We ran anisotropic Eliashberg theory in r²SCAN on Al3ZnLa (I4mm) and found that its anisotropic Eliashberg T_c (r2SCAN, with any spin-orbit correction) is 0.0 K.
We ran r2SCAN on SnZnNi6 (Fm-3m) and found that its average interband ε_2 from 800 to 2500 nm is 61.7, its mean absorption cross section per unit volume of a small sphere in water at wavelengths from 700 to 1350 nm is 3.29 μm² per μm³ and its mean absorption cross section per unit volume of a small sphere in water at wavelengths from 400 to 700 nm is 20.1 μm² per μm³.
When Cu2ZnSiTe2Se2 (C2) (temperature: 300) is calculated with Boltzmann equation in r²SCAN, the average κ_L at 300 K (BTE, r2SCAN) is 3.77 W/m-K, the lattice thermal conductivity along the least conductive direction at 300 K (BTE, r2SCAN) is 3.30 W/m-K, the κ_L anisotropy (max/min) at 300 K from the r²SCAN phonon BTE is 1.28, the mean relative phonon linewidth at 300 K (BTE, r2SCAN) is 2.76 % and the coherence fraction κ_C/(κ_P + κ_C) at 300 K from r2SCAN BTE calculations is 2.97 %.
When BiS2 (bismuth disulfide) (C2/m) is calculated with rev-vdW-DF2, the ΔH_f is -0.35 eV/atom.